{"compound": "Ca2SnO4", "space_group": "Cmce", "method": "HSE06, of the electrons alone, at long wavelengths", "optical birefringence": 0.033, "index of refraction": 1.853}
{"compound": "La2O4Zn", "space_group": "Cmce, no. 64", "method": "r²SCANh, of the electrons alone, at long wavelengths", "optical birefringence": 0.120, "index of refraction": 2.111}
{"compound": "ilmenite-type zinc metagermanate", "method": "r²SCAN, of the electrons alone, at long wavelengths", "optical birefringence": 0.044, "index of refraction": 2.006}
{"compound": "BiO3Y", "space_group": "R3c, no. 161", "method": "r²SCANh, of the electrons alone, at long wavelengths", "optical birefringence": 0.030, "index of refraction": 2.128}
{"compound": "BiGaO6Te", "space_group": "P312, no. 149", "method": "r²SCAN, of the electrons alone, at long wavelengths", "optical birefringence": 0.014, "index of refraction": 2.158}
{"compound": "O7P2Sb", "space_group": "P21/c, no. 14", "method": "r²SCAN, of the electrons alone, at long wavelengths", "optical birefringence": 0.029, "index of refraction": 1.719}
{"compound": "Na4PbSe6Si2", "space_group": "C2, no. 5", "method": "r²SCAN, of the electrons alone, at long wavelengths", "optical birefringence": 0.227, "index of refraction": 2.354}
{"compound": "lanthanum yttrium oxide (LaYO3)", "space_group": "R3c, no. 161", "method": "r²SCAN, of the electrons alone, at long wavelengths", "optical birefringence": 0.056, "index of refraction": 2.032}
{"compound": "AgTbTe2", "space_group": "P-421m, no. 113", "method": "r²SCANh, of the electrons alone, at long wavelengths", "optical birefringence": 0.131, "index of refraction": 3.000}
{"compound": "tricalcium magnesium disilicate (Ca3MgSi2O8)", "space_group": "Pmc21, no. 26", "method": "r²SCAN+U, of the electrons alone, at long wavelengths", "optical birefringence": 0.035, "index of refraction": 1.687, "experimental value": "Ca3MgSi2O8 (merwinite, P21/c): size of the birefringence = 0.01 (at 589 nm), refractive index = 1.711 (at 589 nm)"}
{"compound": "SbSe3Y", "space_group": "Pnma, no. 62", "method": "r²SCAN, of the electrons alone, at long wavelengths", "optical birefringence": 0.436, "index of refraction": 3.296}
{"compound": "scheelite-type SrMoO4", "space_group": "I41/a", "method": "r²SCANh, of the electrons alone, at long wavelengths", "optical birefringence": 0.000, "index of refraction": 1.828, "experimental value": "refractive index = 1.91 (at 589 nm)"}
{"compound": "Ca3Ga3O14SbSi2", "space_group": "P321, no. 150", "method": "r²SCANh, of the electrons alone, at long wavelengths", "optical birefringence": 0.026, "index of refraction": 1.742}
{"compound": "potassium trimolybdate (K2Mo3O10)", "space_group": "C2/c, no. 15", "method": "r²SCANh, of the electrons alone, at long wavelengths", "optical birefringence": 0.080, "index of refraction": 1.744}
{"compound": "calcium metagermanate (CaGeO3)", "space_group": "P-1, no. 2", "method": "r²SCAN, of the electrons alone, at long wavelengths", "optical birefringence": 0.037, "index of refraction": 1.762}
{"compound": "Mg4CdTe5", "space_group": "P3m1", "method": "HSEsol, of the electrons alone, at long wavelengths", "optical birefringence": 0.023, "index of refraction": 2.315}
{"compound": "Ca5Al6O14", "space_group": "Cmc21", "method": "r²SCAN0, of the electrons alone, at long wavelengths", "optical birefringence": 0.004, "index of refraction": 1.652}
{"compound": "ordered ZnTe0.5S0.5", "space_group": "I-42d, no. 122", "method": "HSEsol, of the electrons alone, at long wavelengths", "optical birefringence": 0.015, "index of refraction": 2.549}
{"compound": "CrO6SbTi", "space_group": "P42nm, no. 102", "method": "HSE06, on the structure from r²SCAN+U, of the electrons alone, at long wavelengths", "optical birefringence": 0.159, "index of refraction": 2.212}
{"compound": "Ca2O4Ti", "space_group": "P4122, no. 91", "method": "r²SCANh, of the electrons alone, at long wavelengths", "optical birefringence": 0.004, "index of refraction": 1.929}
{"compound": "O4S3Tb4", "space_group": "Amm2, no. 38", "method": "r²SCANh, of the electrons alone, at long wavelengths", "optical birefringence": 0.475, "index of refraction": 2.290}
{"compound": "zincblende cadmium telluride", "method": "r²SCAN, of the electrons alone, at long wavelengths", "optical birefringence": 0.000, "index of refraction": 2.736, "experimental value": "refractive index = 2.69 (at 5000 nm)"}
{"compound": "BaBPO5", "space_group": "P3221", "method": "PBE0, of the electrons alone, at long wavelengths", "optical birefringence": 0.031, "index of refraction": 1.639}
{"compound": "CuB4O7", "space_group": "Cmcm", "method": "HSE06, on the structure from r²SCAN+U, of the electrons alone, at long wavelengths", "optical birefringence": 0.088, "index of refraction": 1.798}
{"compound": "Ba5Bi2O2", "space_group": "P4/mmm, no. 123", "method": "r²SCAN, of the electrons alone, at long wavelengths", "optical birefringence": 0.238, "index of refraction": 2.882}
{"compound": "O4SbTa", "space_group": "Pnna, no. 52", "method": "r²SCANh, of the electrons alone, at long wavelengths", "optical birefringence": 0.106, "index of refraction": 2.233, "experimental value": "O4SbTa (stibiotantalite, Pna21): size of the birefringence = 0.08 (single crystal, at 589 nm), refractive index = 2.45 (at 589 nm, greatest principal value)"}
{"compound": "Al4O15Sr6Y2", "space_group": "C2, no. 5", "method": "r²SCANh, of the electrons alone, at long wavelengths", "optical birefringence": 0.017, "index of refraction": 1.773}
{"compound": "fergusonite dysprosium niobate", "method": "r²SCAN0, of the electrons alone, at long wavelengths", "optical birefringence": 0.100, "index of refraction": 2.022}
{"compound": "BaAuO2", "space_group": "C2/m", "method": "r²SCANh, of the electrons alone, at long wavelengths", "optical birefringence": 0.431, "index of refraction": 2.245}
{"compound": "LiBiF4", "space_group": "I41/a", "method": "PBE0, of the electrons alone, at long wavelengths", "optical birefringence": 0.076, "index of refraction": 1.633}
{"compound": "strontium aluminate (SrAl2O4)", "space_group": "C2, no. 5", "method": "r²SCAN, of the electrons alone, at long wavelengths", "optical birefringence": 0.021, "index of refraction": 1.662, "experimental value": "SrAl2O4 (P21): refractive index = 1.663 (at 589 nm, greatest principal value)"}
{"compound": "CdBeS2", "space_group": "I-42d", "method": "r²SCAN, of the electrons alone, at long wavelengths", "optical birefringence": 0.086, "index of refraction": 2.317}